First-principles data

We ran PBEsol on a neutral Li interstitial in Rb3KNa2Bi2 [P3m1] (32-atom cell, from the pure elements) and found that its E_form is 0.63 eV.
We ran HSE06 on v_P× (5-fold site) in tetragonal Ca₂Pt₇CuP₃ [I4̄m2, No. 119] (26 atoms per supercell, pure elements as reference) (remark: doubtful: it includes the strain energy of another functional's geometry) and found that its E_form is 3.60 eV.